First-principles data

crystal & space group & method & orientationally averaged effective hole mass (harmonic average) [m0] & Hill-averaged shear modulus G$_H$ [GPa] & Hill Young's modulus E$_H$ [GPa] & Γ-point frequency of the computational cell's topmost phonon branch [cm⁻¹] & ΔH$_{mix}$ relative to BeZnTe$_2$ (Pmn21) and MgZnTe$_2$ (Pmn21) [meV atom⁻¹] & Hill-averaged Poisson ratio \\
\hline
MgBeZn$_2$Te$_4$ & Pm & PBEsol & 0.281 & 21.74 & 56.67 & 442.2 & 16.39 & 0.303 \\